Computed values

Within r²SCAN, Ru1 V1 W1 (space group #129) is found to have a permittivity at 633 nm (ε1) of -5.8 and a permittivity at 633 nm (ε2) of 39.

Within r²SCAN, Ag9 La2 Mg3 (space group #21) is found to have a nearest neighbours (Ag–Ag) of 2.78 Å, a nearest neighbours (Mg–Ag) of 2.78 Å, a nearest neighbours (Mg–Mg) of 2.78 Å and a nearest neighbours (La–Ag) of 3.11 Å.